Computed values

Within MACE-MPA-0 (machine-learned potential), rhombohedral Pd1 Pt3 (No. 166) is found to have a ΔH_f of -0.02 eV per atom.
Within PET-OMAD-S (machine-learned potential), Zr6GaAl5 (C2/m) is found to have a ΔH_f of -0.48 eV per atom.
cubic Ba3 Ca1 (No. 221) was studied in DFT (LDA) (remark: doubtful: it includes the strain energy of another functional's geometry), where its ΔH_f equals 0.10 eV per atom.
monoclinic Co3 Si1 Sn3 (No. 8) was studied in r2SCAN+rVV10 (remark: doubtful: it includes the strain energy of another functional's geometry), where its ΔH_f equals 0.00 eV per atom.